Computed values

An In atom (neighbours O at 2.12, 2.14, 2.20 and 2.25 Å; H at 1.87 Å; nearest metal Zn at 2.98 Å; 1.87 Å from the defect) at an O vacancy holding one H (charge +1; as H on metal; the missing O was bonded to 2 In and 2 Zn; nearest metals In at 2.0 Å, Zn at 2.2 Å, Zn at 2.2 Å, In at 2.6 Å and Zn at 3.2 Å) in amorphous InGaZnO4 was studied in HSE06 on r2SCAN geometries (remark: such values missed their lab check, which had only other elements; a learned potential made the glass), where its ¹¹⁵In NMR quadrupolar coupling parameter C_Q equals 297 MHz and its EFG asymmetry parameter η equals 0.39.
Within LAK on r2SCAN geometries, an In atom (bonded to 5 O; 3.83 Å from the defect) at an O vacancy holding two H (charge 0; as two H on metals; the missing O was bonded to 3 In; nearest metals In at 1.7 Å, In at 2.3 Å, In at 2.3 Å, In at 3.1 Å and In at 3.6 Å) in amorphous In-Ga-Zn oxide (In:Ga:Zn = 10:1:1) (remark: such values missed their lab check, which had only other elements; a learned potential made the glass) is found to have a ¹¹⁵In NMR quadrupolar coupling parameter C_Q of -277 MHz.
An In atom (bonded to 6 O; 3.25 Å from the defect) at interstitial H (charge -1; as H on metal; nearest metals In at 1.8 Å, Zn at 2.0 Å, In at 2.8 Å, In at 2.9 Å and Ga at 2.9 Å) in amorphous phase of In-Ga-Zn-O with 2:1:1 cation stoichiometry was studied in LAK on r2SCAN geometries (remark: such values missed their lab check, which had only other elements; a learned potential made the glass; usually not the lowest form at this charge), where its ¹¹⁵In NMR quadrupolar coupling parameter C_Q equals 107 MHz.
Within DFT-r2SCAN, an In atom (bonded to 6 O; 3.51 Å from the defect) at interstitial H (charge -1; as a hydroxyl; nearest metals Zn at 2.0 Å, In at 2.4 Å, In at 2.7 Å, In at 2.7 Å and In at 3.0 Å) in amorphous indium zinc oxide with an atomic In:Zn ratio of 1:1 (remark: such values missed their lab check, which had only other elements; a learned potential made the glass; metals trap two of the electrons, and in HSE06 such forms are almost never as stable as charge +1) is found to have a ¹¹⁵In NMR quadrupolar coupling parameter C_Q of 187 MHz and an EFG asymmetry parameter η of 0.68.
An In atom (bonded to 5 O at 2.05 to 2.31 Å) in amorphous phase of In-Ga-Zn-O with 4:1:1 cation stoichiometry (defect-free, melt-quenched sample 1) was studied in DFT-r2SCAN (remark: such values missed their lab check, which had only other elements; a learned potential made the glass), where its ¹¹⁵In NMR quadrupolar coupling parameter C_Q equals 229 MHz and its EFG asymmetry parameter η equals 0.69.
Within HSE06 on r2SCAN geometries, an In atom (bonded to 4 O and 1 H; to 5 O without the defect; 1.88 Å from the defect) at interstitial H (charge -1; as H on metal; nearest metals Zn at 1.7 Å, In at 1.9 Å, In at 2.8 Å, Zn at 3.0 Å and Zn at 3.2 Å) in amorphous phase of In-Ga-Zn-O with 3:1:2 cation stoichiometry (remark: such values missed their lab check, which had only other elements; a learned potential made the glass; usually not the lowest form at this charge; includes a lasting rearrangement of the glass; the sign means little, as η is near 1) is found to have a ¹¹⁵In NMR quadrupolar coupling parameter C_Q of 339 MHz.
Within DFT-r2SCAN, an In atom (bonded to 6 O; 3.66 Å from the defect) at interstitial H (charge -1; as H on metal; nearest metals Zn at 1.7 Å, Zn at 1.7 Å, Zn at 2.9 Å, In at 2.9 Å and Zn at 3.1 Å) in amorphous In-Zn oxide (In:Zn = 1:3) (remark: such values missed their lab check, which had only other elements; a learned potential made the glass; usually not the lowest form at this charge) is found to have a ¹¹⁵In NMR quadrupolar coupling parameter C_Q of 106 MHz and an EFG asymmetry parameter η of 0.38.
An In atom (bonded to 5 O at 2.10 to 2.20 Å) in amorphous In-Ga-Zn oxide (In:Ga:Zn = 2:1:3) (defect-free, quenched sample 2) was studied in HSE06 on r2SCAN geometries (remark: such values missed their lab check, which had only other elements; a learned potential made the glass), where its ¹¹⁵In NMR quadrupolar coupling parameter C_Q equals 251 MHz.
An In atom (bonded to 6 O; 2.75 Å from the defect) at interstitial H (charge +1; as a hydroxyl; nearest metals Zn at 2.2 Å, Zn at 2.6 Å, In at 2.6 Å, In at 2.7 Å and In at 2.8 Å) in amorphous phase of In-Ga-Zn-O with 4:2:3 cation stoichiometry was studied in HSE06 on r2SCAN geometries (remark: such values missed their lab check, which had only other elements; a learned potential made the glass), where its ¹¹⁵In NMR quadrupolar coupling parameter C_Q equals -195 MHz.